When WPtAg (P4/nmm, tetragonal) (-1.2% biaxial strain in the (001) plane) is calculated with EAM (force field), the mean atomic volume is 16 Å3/atom.